Computed values

formula, system, theory, remark, standard reduction potential on the SHE scale [V]
aqueous [Sn(C6H6O7)(OH)2(H2O)2] + 2 e⁻ ⇌ [Sn(C6H4O7)(H2O)]²⁻ + 3 H2O, "ligand, in any protonation state: citrate", LC-ωPBE-D3(BJ)/SMD//B3LYP-D4 with no outer waters and a literature proton hydration energy, the same calculation in ωB97M-V/SMD missed its lab check; the method's mean absolute error on like measurements is 0.44 V, -0.03